When quaternary Heusler VCoRuSi is calculated with HSE06 hybrid DFT, the DOS effective mass m$_{d}$* of the conduction band is 0.66 m_e, the N$_{c}$ at 300 K is 1.4e+19 cm⁻³, the hole mass is 1.5 m_e, the valence band DOS mass is 4.3 m_e and the effective valence band density of states (300 K) is 2.2e+20 cm⁻³. When HgZrI$_{2}$ (mercury zirconium iodide) [#160] is calculated with r²SCAN+rVV10, the energy spacing of the two uppermost valence bands is 1.78 eV. When intermetallic V$_{2}$RhIr$_{9}$ [#123] is calculated with r2SCAN meta-GGA, the real relative permittivity (n² − k²) at 633 nm is -13 and the dielectric loss factor ε″ at 633 nm wavelength is 44. We ran r2SCAN meta-GGA on intermetallic Sr$_{2}$Cu$_{3}$Zn$_{5}$ [#115] and found that its 450 nm reflectance is 62 %, its 550 nm reflectance is 75 %, its 633 nm reflectance is 78 % and its 650 nm reflectance is 79 %.